When a bismuth dopant on a tellurium site (next to 4 Hg) in Zn2Hg4Se3Te3 (Pm) (1 in every 6 substituted) is calculated with GGA-PBEsol (remark: doubtful: the moment doesn't fit the electron count, so bands are partly filled on this k-mesh), the total spin magnetic moment of the cell is 0.629 μ_B and the maximum local spin moment is 0.126 μ_B.